BaAg2O2 in I4_1/amd
functional: WC
mean electron effective mass: 0.82 m_e